Computed values

[SevenNet-l3i5 (machine-learned potential)] LaYScAlO6 (space group R3, #146): Debye temperature derived from elastic moduli = 547.6 K